Computed values

monoclinic KB₃O₅ (P2₁/c, #14) / B3LYP / theoretical E_gap: 7.10 eV